Formula	System	Method	Remark	Result
(2×2)-O/Ru(0001) (0.25 ML, hcp hollow)	surface Ru atom (bonded to O and 9 Ru, and to N of the adsorbate; 1.1 Å below the adsorbate-free surface's top heavy atom) beside the adsorbed product of the step SiMe3(NMe2) → SiMe3* + NMe2*, coverage 0.99 per nm²	PBEsol ΔSCF on r2SCAN+rVV10 geometries	its lab check passed, but had no case like this; the product may have lower forms	binding energy Eb of the ruthenium 3d5/2 level with respect to the Fermi energy after calibration to one experimental line 280.23 eV; XPS chemical shift of Ru 3d5/2 from the substrate component 0.24 eV
bare (110) face of RuAl	surface Ru atom (bonded to 6 Al and 4 Ru, and to Cl and W of the adsorbate; 0.2 Å above the adsorbate-free surface's top heavy atom; one of 2 alike) beside intact adsorbed WOCl4, coverage 1.00 per nm²	PBEsol ΔSCF on r2SCAN+rVV10 geometries	its lab check passed, but had no case like this; its calibration, in a metal, may not carry over; at best metastable, as a reacted form is lower	binding energy Eb of the ruthenium 3d5/2 level with respect to the Fermi energy after calibration to one experimental line 278.95 eV